First-principles data

Crystal, Case, Functional, Remark, Heat of solution from its element [eV]
kagome CoSn, dilute In impurity, r2SCAN meta-GGA, it replaces Sn; with a chemical potential of 0.0 eV for the replaced atom, -0.24